lithium molybdate(IV) (No. 12) | r2SCAN+U | atomic volume: 9.3 Å3/atom
Zr2NTe2 (No. 164) | vdW-DF-cx | formation energy: -1.21 eV per atom
RbHfTaO5 (No. 12) | r2SCAN | formation energy: -3.18 eV per atom
Li8N2Te (No. 109) | r2SCAN | formation energy: -0.62 eV per atom
BaGd2PtO5 (P4/mbm) | r2SCAN | calculated density: 9.31 g/cm³ | energy relative to the most stable decomposition products: -16 meV atom⁻¹ | atomization energy per atom: 6.23 eV per atom
hafnium dodecaboride (No. 225) | r2SCAN | formation energy: -0.20 eV per atom
Be(HF2)F (No. 19) | PBE | atomic volume: 13.7 Å3/atom
YNbN2I2 (C2/m) | r2SCAN+D4 | calculated band gap: 2.11 eV
EuNi2B2C (No. 139) | PBE | compression modulus: 159 GPa
CuZn2GaPoTe3 (No. 31) | r2SCAN | magnetization M: 0.00 μB per atom
vacancy-ordered double perovskite rubidium hexabromostannate (No. 225) | HSE06 | calculated Eg^dir: 2.23 eV
YNi8 (I4/mmm) | PBE | compression modulus: 147 GPa
SrCa2SnS4 (No. 166) | HSE06 | calculated Eg^dir: 2.38 eV
Mg2Ni3AlO8 (No. 160) | r2SCAN | formation energy: -1.99 eV per atom
RbRuO3 (No. 187), no spin | r2SCAN | atomic volume: 16.1 Å3/atom
Mo5GeB2 (No. 140) | r2SCAN | atomic volume: 12.8 Å3/atom